DFT results

Fm-3m BaO(100) on Cmcm MgTi2O5(001) by r²SCAN+rVV10 with HSE06 band edges → valence offset (film less substrate) 1.40 eV, conduction offset (film less substrate) 0.175 eV
Y3Ni2RuAl3 in P-62m, (10-11) surface, no spin by r²SCAN → surface energy 1.50 J/m2
Ga0.3125In0.6875As/In0.3125Al0.6875As0.75Sb0.25 (substrate: In0.625Al0.375As(001)) by HSE06 + SOC → electron barrier from the first layer into the second 0.926 eV, hole barrier from the first layer into the second 0.0432 eV, theoretical first layer's gap 0.464 eV, theoretical second layer's gap 1.43 eV
amorphous SiO2–HfO2 dielectric stack incorporating a layer of Ba–P–O with cation fractions of 75% Ba and 25% P by r²SCAN (remark: a learned potential made the glass) → added thickness 3.25 Å, energy per cation from its crystalline oxide -1.67 eV